Simulation summary

Compound & Space group & System & lab value & Theory & Remark & ΔE_f [eV/atom] \\
\hline
trigonal K3ClI2 & P-3m1 & - & - & WC & doubtful: it includes the strain energy of another functional's geometry & -1.73 \\
trigonal In2Ag & P-3m1 & - & - & PET-OMat-S (machine-learned potential) & - & 0.01 \\
rhombohedral Sn2Si3CGe4 & R3m & - & - & LAK & - & 0.31 \\
cubic Cs2IBr & Fm-3m & - & - & SevenNet-l3i5 (machine-learned potential) & - & -1.72 \\
tetragonal HfLi5NAs2 & P4/mmm & - & - & r²SCAN & - & -0.87 \\
6H-silicon carbide & - & started as P63mc & formation enthalpy -65.2 kJ/mol (6H, 298 K) & r²SCAN & - & -0.36 \\
hexagonal Al2Ca & P6/mmm & started as P6/mmm & Al2Ca (Fd-3m): formation enthalpy -100 kJ/mol, or -0.346 eV/atom & DFT-LDA & doubtful: it includes the strain energy of another functional's geometry & -0.28 \\
orthorhombic In2LiNaSe4 & C2221 & - & - & PET-OMat-S (machine-learned potential) & - & -0.82 \\
tetragonal AgInO & P4222 & - & - & r²SCAN & - & -0.34 \\
Ti3SnS8 & - & sheet & - & SevenNet-l3i5 (machine-learned potential) & - & -1.04 \\
monoclinic PbPSe3 & P21/c & - & - & vdW-DF2 & - & -0.36 \\
trigonal Mg2Cd4SeS5 & P3m1 & - & - & GGA-PBE & doubtful: it includes the strain energy of another functional's geometry & -0.88 \\
orthorhombic SnAg2BaSe4 & I222 & - & - & PW91 & doubtful: it includes the strain energy of another functional's geometry & -0.75 \\
hexagonal BiPd2As & P-6m2 & - & - & GGA-PBE & - & -0.24 \\
trigonal Nb2SSeTe2 & P3m1 & - & - & DFT-LDA & doubtful: it includes the strain energy of another functional's geometry & -0.77 \\
orthorhombic B4NP3 & Pmm2 & - & - & PET-MAD-S 1.6+D3(BJ) (machine-learned potential) & - & -0.42 \\
tetragonal TaV4C5 & I4/mmm & - & - & GGA-PBE & doubtful: it includes the strain energy of another functional's geometry & -0.51 \\
NaLuTi2O6 & Amm2 & - & - & GGA-PBEsol & doubtful: it includes the strain energy of another functional's geometry & -3.02 \\
rhombohedral Sn2CdMgO6 & R3 & - & - & MACE-MPA-0 (machine-learned potential) & - & -1.91 \\
tetragonal NbZrBa2O6 & P4/mmm & started as P4mm & - & r²SCAN & - & -3.34 \\
trigonal Al3Ga5Se8 & P3m1 & - & - & PBE+D3(BJ) & - & -0.60 \\
rhombohedral Al3Ga2P4As & R3m & - & - & DFT-LDA & doubtful: it includes the strain energy of another functional's geometry & -0.49 \\
ZrCuGa2 & P4/nmm & - & - & GGA-PBE & doubtful: it includes the strain energy of another functional's geometry & -0.34 \\
orthorhombic SnTi2Ba3O9 & Cmmm & - & - & SevenNet-l3i5 (machine-learned potential) & - & -2.78 \\